DFT results

Ga1 La1 Se2 (#4), at 4 GPa by PET-OMAD-S (machine-learned potential) -> lowest zone-center optical phonon frequency (negative if imaginary) 34.26 cm-1
Ca4 Cd1 Se6 Sr1 (#12), -1.2% biaxial strain in the (010) plane by DFT-PBEsol -> lowest zone-center optical phonon frequency (negative if imaginary) 54.80 cm-1, mean high-frequency relative permittivity 6.401, long-wavelength refractive index n∞ averaged over polarisation directions 2.530
S4 Se1 Zn5 (#160) by MACE-MPA-0 (machine-learned potential) -> lowest zone-center optical phonon frequency (negative if imaginary) 43.28 cm-1
Al1 In1 Ra1 Te4 (#23), -1.2% uniaxial strain along [100] by hybrid DFT (HSE06) -> lowest zone-center optical phonon frequency (negative if imaginary) 24.05 cm-1